Compound; Symmetry; Theory; Remark; ΔEf [eV per atom]
Ca4In2O; No. 141; BEEF-vdW; doubtful: it includes the strain energy of another functional's geometry; -1.1